r²SCAN+rVV10 run on HfCl4 on dehydrated amorphous SiO2 with strained, exposed Si and 1.4 free OH/nm², molecular adsorption, coverage 0.69 nm⁻² (remark: one small patch, and a learned potential made the glass; the surface is metastable, as it has a lower form; at best metastable, as a reacted form is lower in r2SCAN+rVV10) finished: net atoms-in-molecules (Bader) charge on the adsorbate = -0.02 e, VL shift upon adsorption = 0.22 eV
rev-vdW-DF2 run on RuO(acac)/Ru(0001) adsorption system, acac: acetylacetonate finished: net QTAIM charge on the adsorbate = -0.93 e, adsorption-induced work function shift Δφ for a surface area of 1.02 nm² per adsorbate = -1.00 eV, harmonic ν_max of the adsorbate = 3049 cm-1
r²SCAN+rVV10 run on bis(N,N'-diisopropylacetamidinato)nickel adsorbed on hydroxylated α-Al2O3(0001), with 15.3 bridging OH per nm², molecular adsorption, coverage 0.73 nm⁻² finished: net atoms-in-molecules (Bader) charge on the adsorbate = 0.03 e, VL shift upon adsorption = -0.18 eV, unsigned net spin moment of the adsorbate by Hirshfeld population analysis = 1.98 μB
r²SCAN+rVV10 run on Ti(NMe2)4 adsorbed on a free sheet of graphene, coverage 0.77 per nm², intact finished: net atoms-in-molecules (Bader) charge on the adsorbate = 0.01 e, change in surface work function due to the adsorbate = -0.09 eV
rev-vdW-DF2 run on O(ads) on Mo(110) predosed with C to 7.1 atoms per nm², supercell area of 1.12 nm² (remark: the surface itself rearranges; the layer rearranges into a lower form than its reference; the layer has a lower arrangement that the search missed; the search may have missed a lower arrangement of the layer; may include a further rebuilding of the surface) finished: net QTAIM charge on the adsorbate = -1.07 e, ΔΦ (after minus before adsorption) = -0.06 eV, harmonic ν_max of the adsorbate = 527 cm-1
rev-vdW-DF2 run on CHOH adsorbed on the Al-terminated (110) surface of γ-TiAl (remark: some starts fell apart, so it may be short-lived) finished: net QTAIM charge on the adsorbate = -1.70 e, adsorption-induced work function shift Δφ for a surface area of 1.37 nm² per adsorbate = -0.14 eV, harmonic ν_max of the adsorbate = 3486 cm-1
rev-vdW-DF2 run on Ti(N(CH3)2)Cp(NH) adsorbed on N/Ti-terminated TiN(100) finished: net QTAIM charge on the adsorbate = -0.38 e, adsorption-induced work function shift Δφ for a surface area of 1.34 nm² per adsorbate = -0.09 eV, harmonic ν_max of the adsorbate = 3408 cm-1
r²SCAN+rVV10 run on AlCl3 on clean β-Ga2O3(010), molecular adsorption, coverage 0.73 nm⁻² (remark: the surface is metastable, as it has a lower form; at best metastable, as a reacted form is lower in r2SCAN+rVV10) finished: net atoms-in-molecules (Bader) charge on the adsorbate = 0.27 e, VL shift upon adsorption = 0.54 eV